First-principles data

NiCuPt₁₀ (space group P2/m) by GGA-PBEsol → DOS within ~0.4 eV of EF 1.083 states/eV per atom, spin polarization near the Fermi level -7.42 %, maximum atom-resolved spin moment 0.693 Bohr magnetons